| compound | space group | system | method | result |
|---|---|---|---|---|
| HgBeSe2 | I-42d | - | AMSET without the carriers' screening of phonons (r2SCAN's bands fitted to HSE06's, with spin-orbit coupling) | share of polar phonons in the pure crystal's scattering of electrons at 900 K 97 %; ratio of the best axis's peak power factor with electrons at 900 K by AMSET to the worst axis's at that doping 1.6; peak power factor with electrons at 900 K by AMSET along the best axis 3.8 μW/(cm K²); conductivity with 10¹⁹ electrons per cm³ at 900 K by AMSET 61 S/cm; mobility with 10¹⁹ electrons per cm³ at 900 K by AMSET 38 cm²/(V s) |
| Nb2OsH2 | I4/mmm | - | DFT (r2SCAN) | bulk modulus 232 GPa |
| monoclinic CuMn2O5 | C2/c | - | Meep, on r2SCAN+U with the gap of HSE06 | wire-grid extinction ratio at 193 nm 20.4 dB; wire-grid transmittance at 193 nm 28 % |
| orthorhombic LiMo2O4 | Imma | - | r2SCAN+U | volume 11.9 Å³ per atom |
| rhombohedral CaPb3Te4 | R-3m | temperature: 300 | r2SCAN+rVV10 | lattice thermal conductivity in its best direction at 300 K by the Boltzmann equation in r2SCAN 1.05 W/(m K); mean lattice thermal conductivity with one isotope of each element at 300 K by the Boltzmann equation in r2SCAN 1.04 W/(m K); share of the heat-carrying phonons' scattering that is by four-phonon collisions at 300 K by the Boltzmann equation in r2SCAN 14.5 %; free path beyond which half of the heat is carried at 300 K by the Boltzmann equation in r2SCAN 13.0 nm; lattice thermal conductivity along a at 300 K by the Boltzmann equation in r2SCAN 1.03 W/(m K); lattice thermal conductivity along b at 300 K by the Boltzmann equation in r2SCAN 1.03 W/(m K) |
| monoclinic Mo2O9Zn3 | P21/m | - | DFT (r2SCAN) | electronic permittivity 3.49; lowest optical vibration at Γ 60 cm⁻¹; highest vibration at Γ, with the longitudinal shift 1006 cm⁻¹ |
| orthorhombic Bi3Ca3Rh2 | Cmcm | - | DFT-PBEsol | volume 24.9 Å³ per atom |
| Sb16Se3 | R-3m | - | Meep, on r2SCAN+rVV10 | wire-grid extinction ratio at 248 nm 17.8 dB; wire-grid transmittance at 248 nm 44 % |
| orthorhombic N6Th3W | Cmc21 | - | DD-r2SCANH with spin-orbit coupling | computed band gap 3.41 eV |
| tetragonal CsMgP | P4/nmm | - | r2SCAN+rVV10 | density 3.67 g/cm³; energy above competing phases -156 meV/atom; cohesive energy 2.87 eV/atom |
| orthorhombic O5Pr2Ti | Pnma | (110) face | DFT (r2SCAN) | surface energy 0.92 J/m² |
| rhombohedral hafnium dichloride (HfCl2) | R3m | - | HSE06+D3 | volume 19.9 Å³ per atom |
| InGaAsP | R3m | - | hybrid DFT (HSE06) | computed band gap 0.71 eV |
| orthorhombic La2Te | Pnma | - | r2SCAN+rVV10 | energy of formation -1.19 eV per atom |
| Pb4Hf3TeO13 | R3m | - | DFT (r2SCAN) | net moment 0.00 μB per atom |
| tetragonal KOsSi | P4/nmm | - | DFT (r2SCAN) | spin polarisation of the current, negative for the minority spin 0.00 %; lowest plasma frequency of any direction 0.71 eV; highest plasma frequency of any direction 3.76 eV; resistivity times mean free path 22.2 10⁻¹⁶ Ω m²; resistivity times mean free path, along the best axis 15.1 10⁻¹⁶ Ω m²; resistivity times mean free path, along the worst axis 329.0 10⁻¹⁶ Ω m² |